Computed values

4H-SiC, scandium–fluorine defect pair (Sc_Si–Fᵢ), 4H polytype, charge -1, spin 1/2, on the quasi-cubic site of Si, about C1 symmetry, nucleus: Si with 4 C at 1.81 to 1.88 Å, 1.81 Å from the atom with the most spin by PBEsol on HSE06 geometries (remark: this charge is never the stable one; the isotropic part lacks core polarization) -> ²⁹Si isotropic hyperfine coupling constant 17.7 MHz, anisotropic HF interaction constant b for ²⁹Si (defined by A∥ = a + 2b) -1.61 MHz
diamond cubic Si (Fd3̄m), indium–sulfur defect pair (InSi–SSi), charge 0, spin 1/2, about C3v symmetry, nucleus: Si with 4 Si at 2.35 to 2.37 Å, 3.76 Å from the atom with the most spin, mean of 6 alike by DD-PBE0 on HSE06 geometries (remark: probably depends on the cell's size; the isotropic part lacks core polarization) -> ²⁹Si isotropic hyperfine coupling constant -17.8 MHz, anisotropic HF interaction constant b for ²⁹Si (defined by A∥ = a + 2b) -0.91 MHz